DFT results

NaTbO2 [I41/amd], +0.5% biaxial strain in the (001) plane
functional: PET-OMat-S (machine-learned potential)
cell volume per atom: 14.2 Å³/atom

ZrNi2Cu [I-4m2, tetragonal]
functional: HSE06
near-Fermi-level density of states (DOS, window half-width ≈ 0.2 eV): 0.213 states/eV per atom
average Fermi velocity: 7.534 10⁵ m/s

MgCd2ZnTe4 [R3m, rhombohedral]
functional: LDA
remark: doubtful: it includes the strain energy of another functional's geometry
heat of formation: -0.44 eV per atom

TiRhAg [C2/c]
functional: PBEsol
heat of formation: -0.35 eV per atom

CaYAgGa [F-43m, cubic]
functional: OFR2
near-Fermi-level density of states (DOS, window half-width ≈ 0.2 eV): 0.525 states/eV per atom
average Fermi velocity: 5.371 10⁵ m/s

KGaGeS4 [I-4, tetragonal]
functional: LDA
Debye temperature from elastic constants: 256.9 K

HfZr2Au [P4/mmm, tetragonal]
functional: WC
near-Fermi-level density of states (DOS, window half-width ≈ 0.2 eV): 0.745 states/eV per atom
average Fermi velocity: 2.799 10⁵ m/s

ScIr2In [P4/mmm, tetragonal]
functional: r2SCAN
phonon-induced electrical resistivity parallel to the basal plane at 300 K: 12.20 uOhm cm
300 K lattice-scattering resistivity along c: 8.230 uOhm cm
electron-phonon coupling parameter: 0.105
electron mean free path (EMFP) at 300 K: 33.21 nm

TaSi2C3 [P6_3mc, hexagonal]
functional: MACE-MPA-0 (machine-learned potential)
elastic stiffness coefficient c44: 65.16 GPa
ν_H: 0.294
v_L (polycrystal): 6.968 km s⁻¹
polycrystalline shear wave velocity: 3.763 km s⁻¹
Debye temperature from elastic constants: 548.6 K

Ti2InC [R3m]
functional: LAK
remark: doubtful: it includes the strain energy of another functional's geometry
heat of formation: -0.69 eV per atom

Cu2SiO4 [I-42d, tetragonal], (001) plane strained biaxially by -0.8%
functional: HSE06
maximum spin magnetic moment on a single atom: 0.809 μB
energy difference ΔE with respect to the unstrained lattice: 0.793 meV/atom
mean in-plane normal stress in the tension-positive convention: -1.375 GPa

CoSiSO2 [Pmc21], at 4 GPa
functional: rVV10
cell volume per atom: 11.6 Å³/atom

Sc2GeTe4 [R-3m, rhombohedral]
functional: r2SCAN+D3(BJ)
heat of formation: -0.36 eV per atom

Ta2NiAl3 [R-3m, rhombohedral]
functional: r2SCAN
unit-cell edge length a: 5.078 Å
c lattice constant: 11.78 Å
ρ: 9.502 g cm⁻³
mean nearest-neighbour distance: 2.594 Å

NiPt5Cu4Ga2 [C2/m, monoclinic]
functional: HSE06
calculated energy band gap: 0.00 eV

CoAg5 [Cmmm]
functional: vdW-DF2
remark: not the ground state
calculated energy band gap: 0.00 eV

hexagonal PtSn, (0001) plane strained biaxially by -1.5%
functional: PET-OMat-S (machine-learned potential)
min. optical phonon freq. at Γ (imag. as negative): 84.57 cm-1

TiSiO4 [Cmmm, orthorhombic], pressure: 10 GPa
functional: vdW-DF3-opt1
cell volume per atom: 8.8 Å³/atom

Y2InAl [Amm2], on the lattice of Y2InSn
functional: r2SCAN
remark: doubtful
average Fermi velocity: 2.905 10⁵ m/s

NiCuAl [Cmcm, orthorhombic], +2.4% equibiaxial strain in (010), other strain components zero
functional: PBEsol
near-Fermi-level density of states (DOS, window half-width ≈ 0.2 eV): 0.310 states/eV per atom
energy difference ΔE with respect to the unstrained lattice: 15.35 meV/atom
mean in-plane normal stress in the tension-positive convention: 8.252 GPa

Li2TeIBr5 [Cm, monoclinic], uniaxially strained by +2% along [100]
functional: optB88-vdW
remark: without LO-TO splitting
highest optical phonon frequency at Γ: 270 cm-1

Ag2ZnSnS4 [Pc], +0.75% biaxial strain in the (001) plane
functional: HSE06
cell volume per atom: 23.5 Å³/atom

HfZrGa [P4/nmm, tetragonal]
functional: MACE-MPA-0 (machine-learned potential)
B_0: 88 GPa

TiAgAu [I4mm, tetragonal]
functional: AM05
cell volume per atom: 16.3 Å³/atom